Simulation summary

HSE06+BSE gives CaHfPb₂O₆ (F4̄3m, cubic) a reflectance at 589 nm of 16.57 % and a n(589 nm) of 2.373.
Stillinger-Weber (force field) gives Cd3Zn3S2Se4 (Pm) (+1.6% biaxial strain in the (001) plane) a strain energy per atom of 5.098 meV/atom and a mean in-plane stress (negative in compression) of 2.100 GPa.
PBEsol predicts that BaTaCoO₆ (P312, trigonal) has a C44 of 31.87 GPa, a maximum site-projected spin moment of 1.231 μB, a ν (Hill average) of 0.341, an aggregate compressional wave velocity V_P of 4.880 km s⁻¹, a speed of sound (shear waves, polycrystal) of 2.397 km s⁻¹ and a Θ_D (elastic) of 330.3 K.
r2SCAN gives AgAu3Al4O8 (R-3m) a C13 of 90.28 GPa, a C33 of 515.9 GPa, a C44 of 32.44 GPa, a ν (Hill average) of 0.321, an aggregate compressional wave velocity V_P of 5.768 km s⁻¹ and a speed of sound (shear waves, polycrystal) of 2.962 km s⁻¹.